Calculated properties

Mg/Ti co-substituted AlN in the layered hexagonal phase, kept flat, with cation-site fractions of 8.33% and 8.33%, respectively, Al40Mg4Ti4N48 SQS supercell, one configuration, coherent with wurtzite (0001) at -3% biaxial strain
functional: r2SCAN
remark: not checked against measurements
energy difference from the wurtzite film, E − E_film(wurtzite): 568.2 meV per formula unit

t-ZrO2:Y (P42/nmc) with 6.25% Y on the cation sublattice and 1.56% charge-compensating V_O on the O sublattice, polar-phase (001) in-plane lattice, ε_∥ = +2%, this phase in its lowest-energy epitaxial orientation, single quasirandom Zr30Y2O63 supercell
functional: r²SCAN+rVV10
remark: not checked against measurements; the tetragonal cell is distorted, and is tetragonal only on average
average high-frequency dielectric constant ε_∞: 4.84

Si in bcc Mo (at the Σ13 (510)[001] STGB), boundary loaded with 1.32 solute atoms per nm²
functional: PBEsol
remark: the same calculation in r2SCAN missed its lab check
E_seg at the most stable site (reference: most stable site in bulk Mo, negative = bound): -0.88 eV

O adatom on Ru(0001) precovered with 5.9 N atoms per nm², lateral cell area: 1.02 nm²
functional: rev-vdW-DF2
remark: this method missed its lab check on clean surfaces
reaction energy of formation from gaseous H2O and gaseous H2: 0.14 eV
change in adsorption energy relative to the clean surface (positive = weaker binding): 0.77 eV

a bilayer of α-In2Se3 (fourfold side down) on α-In2Se3 (fourfold side up) in AcBbA BcCaB stacking, under a vertical pressure of 0.5 GPa, sites lettered from the bottom, anions in capitals
functional: optB86b-vdW
remark: not checked against measurements; a layer's own planes slip at some shifts, so it may keep its form only by symmetry
dipole potential step (upper vacuum relative to lower vacuum): -12.7 mV
in-plane rigid-layer mode frequency: 13.8 cm-1
interlayer breathing mode frequency in the rigid-layer approximation: 24.3 cm-1
interlayer electrostatic potential difference (top minus bottom, averaged over each layer's atoms): -13.1 mV

Ca2InN (Cmcm), r2SCAN structure, axes a < c < b
functional: r2SCAN
resistivity–mean free path product for transport along a, constant-λ approximation: 17.0 ×10⁻¹⁶ Ω m²
ρ₀λ product along b (constant mean free path approximation): 515 ×10⁻¹⁶ Ω m²
ρ₀λ product along c (constant mean free path approximation): 33.1 ×10⁻¹⁶ Ω m²
ρ·λ (constant-MFP model, with ρ taken as 3/Tr σ): 33.0 ×10⁻¹⁶ Ω m²

a-SiO2 with a surface OH coverage of 4.1 per nm², HfCl4 adsorbed on a full inhibitor layer of butylphosphonic acid (bound by BuPO3H2 + OH* → PC4H10O3* + H2O; 3.4 per nm²), less one molecule per cell,, A = 1.45 nm², P = 10 Pa
functional: transition-state theory on ωB97M-V//r²SCAN+rVV10
remark: not checked against measurements; one patch of a glass that a learned potential made; the slab has a lower form; with estimated vibrations
log10 of the equilibrium fractional coverage by the intact molecule at 250 °C, ignoring reactions: 0.0

single Cr atom on S-deficient freestanding monolayer 1H-MoS2, one S atom removed from the top surface
functional: HSE06+rVV10 on r²SCAN+rVV10 geometries
remark: not checked against measurements; assumes that the spin changes freely
E_a for penetration of the sheet from above, from the landing site: 4.47 eV
bottom-to-top penetration barrier (E_b) from the as-landed adsorbed state: 3.45 eV

TiN (100), bare, (1-ethyl-1,4-cyclohexadiene)(ethylbenzene)ruthenium adsorbed on a full inhibitor layer of butanal (bound by butanal → C4H7O* + ½ H2; 5.6 per nm²), less one molecule per cell,, slab cell with a surface area of 1.78 nm²
functional: optB88-vdW//r²SCAN+rVV10
remark: not checked against measurements
molecular ΔE_ads (negative for binding): -0.92 eV

Al-site Mn at the [1-10] symmetric tilt Σ3 (112) grain boundary in CsCl-type RhAl, 0.87 nm² per solute atom
functional: PBEsol
remark: not checked against measurements
Rice-Wang embrittlement energy per solute atom, signed negative for embrittlers and positive for cohesion enhancers, solute at its lowest-energy site on either fracture surface: 0.34 eV

In/Ta co-doped tetragonal ZrO2 (P42/nmc) with 3.12% In and 3.12% Ta on the cation sites, zero stress, one Zr30InTaO64 special quasirandom structure (SQS)
functional: HSE06 on r²SCAN+rVV10 geometries
remark: not checked against measurements
ΔE_HOMO relative to the polar Pca2_1 phase, aligned at the anions: -0.17 eV
CBM relative to the polar Pca21 phase's CBM, anion-aligned: 0.14 eV

amorphous In-Ga-Zn oxide (In:Ga:Zn = 3:1:2), O atom (bonded to 3 In and 1 Zn; 3.34 Å from the defect) at an O vacancy holding one H (charge +1; as H on metal; the missing O was bonded to 4 In; nearest metals In at 2.1 Å, In at 2.3 Å, In at 2.3 Å, In at 2.5 Å and Ga at 3.5 Å)
functional: LAK on r²SCAN geometries
remark: such values missed their lab check; a learned potential made the glass
NQCC C_Q for ¹⁷O: -1.77 MHz